First-principles data

Ir3PdSi2 (210) surface [No. 115]
functional: DFT (r2SCAN)
work function: 5.02 eV

Sc2Re3Os (10-10) surface [No. 194]
functional: DFT (r2SCAN)
work function: 3.66 eV

Nb6O [Fddd], (013) surface
functional: DFT (PBEsol)
work function: 4.20 eV

LaSb2Se (001) surface [No. 129]
functional: r²SCAN+rVV10
work function: 5.41 eV

AlB2 (0001) surface [No. 191]
functional: DFT (PBEsol)
work function: 4.77 eV

Zr3Re2OsSi2B (010) surface [No. 38]
functional: DFT (r2SCAN)
work function: 4.07 eV

FeRuIrGe [P21/m], (012) surface
functional: DFT (r2SCAN)
work function: 4.91 eV

CaRh2ZnP [P4/nmm], (101) surface
functional: DFT (r2SCAN)
work function: 3.29 eV

Sc3ZrGaSi2Te (010) surface [No. 63]
functional: r²SCAN+rVV10
work function: 3.93 eV

Rh3Sn (221) surface [No. 221]
functional: DFT (r2SCAN)
work function: 4.57 eV

IrSiAsP [P21/c], (100) surface
functional: DFT (r2SCAN)
work function: 5.11 eV

CsRbPdGe2 (10-1) surface [No. 2]
functional: DFT (PBEsol)
work function: 2.22 eV

Ti2Ge3Si [Pmma], (113) surface
functional: DFT (r2SCAN)
work function: 4.48 eV

La2ON (10-14) surface [No. 166]
functional: DFT (r2SCAN)
work function: 2.07 eV

IrOs2O6 (103) surface [No. 136]
functional: DFT (r2SCAN)
work function: 5.04 eV

ZrZnSi (001) surface [No. 62]
functional: DFT (r2SCAN)
work function: 4.35 eV

PdNb9S16 (0001) surface [No. 164]
functional: DFT (r2SCAN)
work function: 5.22 eV

TaGaSi (110) surface [No. 43]
functional: DFT (r2SCAN)
work function: 4.48 eV

full-Heusler Fe2NbAl [Fm-3m], (110) surface, no spin
functional: DFT (r2SCAN)
work function: 4.50 eV

Y3Si2 (10-10) surface [No. 148]
functional: DFT (r2SCAN)
work function: 3.31 eV

RbPtGa2 (0001) surface [No. 166]
functional: r²SCAN+rVV10
work function: 2.01 eV

L21 AgAuZn2 (111) surface
functional: DFT (r2SCAN)
work function: 4.22 eV

HfTe4 (110) surface [No. 124]
functional: r²SCAN+rVV10
work function: 4.54 eV

Hf2ReRh [Fm-3m], (111) surface
functional: DFT (r2SCAN)
work function: 3.74 eV